Calculated properties

r²SCAN+rVV10 predicts that ordered AgAlTe1.5Se0.5 in C2 has an effective mass of electrons at an angle of 13° to the crystallographic a axis of 0.15 m0, a me* (13° from c*) of 0.17 m0 and an electron effective mass along [010] of 0.17 m0. r²SCAN gives La2PuN4 in Pbam a me* along c of 0.86 m0 and an electron effective mass along [010] of 12 m0. r²SCAN gives three-layer Aurivillius La2Bi2Ti3O12 an in-plane electron effective mass m*ab of 0.44 m0. r²SCAN predicts that NaLuAs2O7 in C2 has an effective mass of electrons at an angle of 3° to [10−1] of 0.41 m0, an effective mass of electrons at an angle of 23° to [101] of 0.51 m0 and an electron effective mass along [010] of 0.56 m0. r²SCAN+rVV10 gives SbAs3Te6 in P21/m an electron effective mass along [010] of 0.14 m0, an effective mass of electrons in the [101] direction of 0.34 m0 and an effective mass of electrons at an angle of 4° to [10−1] of 0.50 m0. r²SCAN predicts that Cs2Si(OH)6 in R-3 has an in-plane electron effective mass m*ab of 0.48 m0 and a me* along c of 0.43 m0. r²SCAN+rVV10 predicts that HfHTeBr in R3m has an in-plane electron effective mass m*ab of 0.89 m0 and a me* along c of 0.43 m0. r²SCAN gives Tl3MnSb2S6 in P-1 an effective mass of electrons at an angle of 20° to [011] of 0.57 m0, an effective mass of conduction electrons along a direction inclined 3° to the reciprocal lattice vector a* of 2.2 m0 and an effective mass of electrons at an angle of 13° to [01−1] of 5.1 m0. r²SCAN+rVV10 gives Tl3UNp2Te6 in C2/m an electron effective mass along the a axis of 0.30 m0, an electron effective mass along [010] of 0.46 m0 and an effective mass of electrons along the ab-plane normal of 3.3 m0. r²SCAN predicts that Zn2P2O7 (zinc diphosphate) in C2 has a me* (23° from c*) of 0.49 m0 and a me* perpendicular to that axis of 0.57 m0. r²SCAN+rVV10 gives ordered Rb0.5Li0.5Br0.5Cl0.5 in Cmcm an electron effective mass along the a axis of 0.40 m0, a me* along c of 0.40 m0 and an electron effective mass along [010] of 0.42 m0. r²SCAN predicts that KAgHfF6 in P312 has an in-plane electron effective mass m*ab of 0.67 m0 and a me* along c of 0.82 m0. r²SCAN+rVV10 gives C22H12S in P21 an electron effective mass along [010] of 3.5 m0 and an electron effective mass along the a axis of 5.1 m0. r²SCAN+U gives NaSn2MoF8 in P-1 an effective mass of electrons at an angle of 28° to [11−1] of 0.47 m0, an effective mass of electrons at an angle of 18° to [1−10] of 0.95 m0 and an electron effective mass me* at 12° from c of 1.8 m0.